Q: What does r²SCAN + SOC give for Li4Ba3Bi4 (space group Immm) (r2SCAN-relaxed structure, a < b < c) (remark: without dispersion, so weakly bound layers or chains may lie too far apart)?
A: The (ρ₀λ)_a, constant mean free path is 83.8 ×10⁻¹⁶ Ω m², the (ρ₀λ)_b, constant mean free path is 62.2 ×10⁻¹⁶ Ω m², the (ρ₀λ)_c, constant mean free path is 256 ×10⁻¹⁶ Ω m² and the ρ·λ (constant-MFP model, with ρ taken as 3/Tr σ) is 94.0 ×10⁻¹⁶ Ω m².

Task: estimate the LAK result for MgGa (space group I4_1/a) (after r2SCAN structural relaxation).
Answer: (ρ₀λ)_a, constant mean free path 14.2 ×10⁻¹⁶ Ω m², (ρ₀λ)_c, constant mean free path 23.0 ×10⁻¹⁶ Ω m² and ρ·λ (constant-MFP model, with ρ taken as 3/Tr σ) 16.3 ×10⁻¹⁶ Ω m²

Task: estimate the HSE06 result for NaTl-type LiAl (remark: not checked against measurements).
Answer: ρ₀λ figure of merit in the constant-mean-free-path approximation 51.7 ×10⁻¹⁶ Ω m²

Q: What does TASK give for Hf2Pd2In (space group P4/mbm) (remark: not checked against measurements; the lattice has imaginary phonons at 295 K in one or more functionals)?
A: The (ρ₀λ)_a, constant mean free path is 34.1 ×10⁻¹⁶ Ω m², the (ρ₀λ)_c, constant mean free path is 8.18 ×10⁻¹⁶ Ω m² and the direction-averaged ρ₀λ product (constant mean free path approximation) is 16.6 ×10⁻¹⁶ Ω m².

Task: estimate the HSE06 result for Ru2P (space group Pnma) (structure optimized with r2SCAN, axes chosen so that c > a > b).
Answer: (ρ₀λ)_a, constant mean free path 21.6 ×10⁻¹⁶ Ω m², (ρ₀λ)_b, constant mean free path 43.0 ×10⁻¹⁶ Ω m², (ρ₀λ)_c, constant mean free path 25.0 ×10⁻¹⁶ Ω m² and ρ·λ (constant-MFP model, with ρ taken as 3/Tr σ) 27.4 ×10⁻¹⁶ Ω m²

Q: What does HSE06 give for LuPt2Si2 (space group I4/mmm) (after r2SCAN structural relaxation)?
A: The (ρ₀λ)_a, constant mean free path is 13.0 ×10⁻¹⁶ Ω m², the (ρ₀λ)_c, constant mean free path is 9.00 ×10⁻¹⁶ Ω m² and the ρ·λ (constant-MFP model, with ρ taken as 3/Tr σ) is 11.3 ×10⁻¹⁶ Ω m².

Task: estimate the r²SCAN + SOC result for NiPd2Te2 (space group Ibam) (structure optimized with r2SCAN, axes chosen so that b > a > c).
Answer: (ρ₀λ)_a, constant mean free path 18.8 ×10⁻¹⁶ Ω m², (ρ₀λ)_b, constant mean free path 17.6 ×10⁻¹⁶ Ω m², (ρ₀λ)_c, constant mean free path 19.7 ×10⁻¹⁶ Ω m² and ρ·λ (constant-MFP model, with ρ taken as 3/Tr σ) 18.7 ×10⁻¹⁶ Ω m²

Task: estimate the LAK result for CaPtAl (space group Pnma) (r2SCAN structure, axes b < a < c).
Answer: (ρ₀λ)_a, constant mean free path 17.9 ×10⁻¹⁶ Ω m², (ρ₀λ)_b, constant mean free path 10.1 ×10⁻¹⁶ Ω m², (ρ₀λ)_c, constant mean free path 34.7 ×10⁻¹⁶ Ω m² and ρ·λ (constant-MFP model, with ρ taken as 3/Tr σ) 16.3 ×10⁻¹⁶ Ω m²

Q: What does r²SCAN + SOC give for Ti5CuSb3 (space group P6_3/mcm) (after r2SCAN structural relaxation)?
A: The (ρ₀λ)_a, constant mean free path is 33.4 ×10⁻¹⁶ Ω m², the (ρ₀λ)_c, constant mean free path is 14.0 ×10⁻¹⁶ Ω m² and the ρ·λ (constant-MFP model, with ρ taken as 3/Tr σ) is 22.9 ×10⁻¹⁶ Ω m².

Task: estimate the PBEsol result for Nb5N6 (space group P63/mcm) (r2SCAN structure).
Answer: (ρ₀λ)_a, constant mean free path 20.5 ×10⁻¹⁶ Ω m², (ρ₀λ)_c, constant mean free path 14.6 ×10⁻¹⁶ Ω m² and ρ·λ (constant-MFP model, with ρ taken as 3/Tr σ) 18.1 ×10⁻¹⁶ Ω m²

Q: What does r²SCAN + SOC give for ScIr3Si7 (space group R-3c) (r2SCAN structure) (remark: its Fermi surface is small, so slight doping could change this greatly)?
A: The (ρ₀λ)_a, constant mean free path is 240 ×10⁻¹⁶ Ω m², the (ρ₀λ)_c, constant mean free path is 341 ×10⁻¹⁶ Ω m² and the ρ·λ (constant-MFP model, with ρ taken as 3/Tr σ) is 267 ×10⁻¹⁶ Ω m².

Q: What does HSE06 give for W2CoB2 (space group Immm) (r2SCAN-relaxed structure, a < b < c)?
A: The (ρ₀λ)_a, constant mean free path is 11.4 ×10⁻¹⁶ Ω m², the (ρ₀λ)_b, constant mean free path is 7.39 ×10⁻¹⁶ Ω m², the (ρ₀λ)_c, constant mean free path is 14.5 ×10⁻¹⁶ Ω m² and the ρ·λ (constant-MFP model, with ρ taken as 3/Tr σ) is 10.3 ×10⁻¹⁶ Ω m².